When an O dangling bond (backed by one Si) near the interface of SiO2 on the polar faces of 4H-SiC (3.3 Å into the amorphous SiO2 from interface 1, the Si face (0001) of 4H-SiC against SiO2) is calculated with TASK (remark: one site in one model; the same calculation in HSE06 missed its lab check), the trap energy E_T − E_V for the 0/-1 transition, with E_V of 4H-SiC is 0.44 eV.